Simulation summary

compound, space group, system, theory, remark, isotropic ⁶⁹Ga hyperfine coupling a [MHz], axial ⁶⁹Ga hyperfine coupling b (A∥ = a + 2b) [MHz]
wurtzite GaN, P63mc, "Li on Ga's site next to interstitial Li, charge 0, spin 1/2, about Cs symmetry, nucleus: Ga with 4 N at 1.94 to 1.95 Å, 4.36 Å from the atom with the most spin, mean of 2 alike", r2SCAN on HSE06 geometries, the isotropic part lacks core polarization; in a test radical the isotropic part was over 25% off the all-electron value, -14.8, 1.12